Computed values

Within r²SCAN+U, Li5Fe3O8 (C2, no. 5) is found to have a calculated smallest direct band-gap energy E_g,dir of 0.86 eV.

Within PBE, HoCo2B2 (I4/mmm, no. 139) is found to have a heat of formation of -0.58 eV per atom.

NdIrAsH (P4/nmm, no. 129) was studied in r2SCAN, where its heat of formation equals -0.87 eV per atom.

Within r2SCAN, VCo3Ni (Cm, no. 8) is found to have a max. atomic moment of 1.79 μ_B, a magnetisation μ_0M of 0.96 T and a modulus of the electron spin polarization P(E_F) of 38 %.

Within the learned potential PET-OMATPES, at its own relaxed structure and not DFT's, Mo2NiRuP2 (P-62m, no. 189) is found to have a MLIP-relaxed volume of 12.86 A^3/atom, a MLIP formation energy (MLIP-relaxed structures) of -0.539 eV per atom and a formation energy with respect to competing phases, with relaxations and energies from the same ML interatomic potential of 19 meV per atom.

NiMnTeO6 (P-42_1m, no. 113) was studied in r²SCAN+U, where its calculated band gap E_g equals 0.00 eV.

Within r2SCAN, TaReFe2B2 (Pmn2_1, no. 31) is found to have a magnetization M of 0.00 μ_B/atom.

Ni2SiP3 (Pm, no. 6) was studied in LDA, where its magnetization M equals 0.00 μ_B/atom.

Within r2SCAN, Ta4Be2C3N3 (R-3m, no. 166) is found to have an average volume per atom of 10.2 A^3/atom.

AgCoF6 (P-1, no. 2) was studied in r²SCAN+U, where its max. atomic moment equals 2.97 μ_B, its magnetisation μ_0M equals 0.00 T and its energy by which FM order is favored over the best competing order equals -3 meV per magnetic atom.

KScCl3 (P63/mmc) was studied in HSEsol, where its magnetization M equals 0.00 μ_B/atom.

Within PBE, ZrFeSb (Pnma, no. 62) is found to have a magnetization M of 0.00 μ_B/atom.

Within r2SCAN, RbAuBr3 (C2/m) is found to have a magnetization M of 0.00 μ_B/atom.

NbFe2Al7 (Amm2, no. 38) was studied in PBEsol, where its average volume per atom equals 14.0 A^3/atom.

BeCrF6 (C2) was studied in r²SCAN+U, where its average volume per atom equals 13.0 A^3/atom.

Within HSE06, Rb2AgI (R-3m, no. 166) is found to have a calculated smallest direct band-gap energy E_g,dir of 2.14 eV.